Calculated properties

compound  space group  case  theory  remark  substitution energy [eV]
ordered Si0.5Ge0.5  Cm  B(Si) (site 4 of 5), 1 in 15  rev-vdW-DF2  doubtful  0.7
TaWN2  Pmm2  Hf(Ta), 1 in 8  SevenNet-0 (machine-learned potential)  -  -1.4
W2MoSi6  C2/m  As(Si) (next to 3 Mo, 5 Si and 2 W), 1 in 18  PET-MAD-S 1.6 (machine-learned potential)  -  1.0
Sr3Hf2TaO9  P4/mmm  Cl(O) (site 2 of 4), 1 in 18  r²SCAN  -  5.3
ordered In0.75Ga0.25P0.5As0.5  R3m  Se(As) (next to 3 Ga and 1 In), 1 in 8  PET-OMat-S (machine-learned potential)  -  -0.3
palladium diselenide (PdSe2)  Pa-3  S(Se), 1 in 16  r²SCAN  -  0.1
t-zirconia  -  Nb(Zr), 1 in 8  SevenNet-l3i5 (machine-learned potential)  -  3.1
Ga3AlAs3Sb  Pm  Cd substituting for Al, 1 in 4  r²SCAN  doubtful  1.2
Sn2SSe  R-3m  Br substituting for Se, 1 in 7  DFT-LDA  doubtful  0.0
GaSb  P3m1  Ge substituting for Ga, 1 in 18  GGA-PBEsol  doubtful  0.8
chalcopyrite BeSnAs2  -  Al(Sn), 1 in 8  PET-OMat-S (machine-learned potential)  -  -0.4
KY2CuS4  Cmcm  Pd(Cu), 1 in 4  GGA-PBE  doubtful: it includes the strain energy of another functional's geometry  0.8